Calculated properties

tetragonal EuTi2Bi2O (europium titanium bismuth oxide) (P4/mmm, tetragonal) by r²SCAN -> magnetization M 0.0 μB per atom
hexagonal MoTe (molybdenum telluride) (P63/m, hexagonal) by r²SCAN -> shear modulus of elasticity 9 GPa, Young's modulus E 23 GPa
tetragonal BaCdSbF (P4/nmm, tetragonal) by AFQMC on cohesion (with the RPA's size correction) -> E_coh (AFQMC) 3.654 eV atom⁻¹, correlation share of E_coh 39 %
Ag3NiF6 (P21/c) by r²SCAN+U -> V/N 13 Å^3/atom
rhombohedral BeGaPSe (R3m, rhombohedral) by HSE06 -> calculated band-gap energy 2.4 eV
SrZnAsF (P4/nmm) by AMSET (on r²SCAN's bands) -> electron drift mobility in the PV cell 86.7 cm²/Vs, μh in the photovoltaic cell 23.0 cm²/Vs
hexagonal intermetallic Ti2Ga (P63/mmc, hexagonal) by r²SCAN -> bulk modulus B 119 GPa
BiCu3Mn4O12 (Im-3) by r²SCAN -> density 6.99 g cm⁻³, energy relative to competing phases 17 meV/atom, cohesive energy 4.61 eV atom⁻¹, Fermi-level density of states 0.20 per eV per atom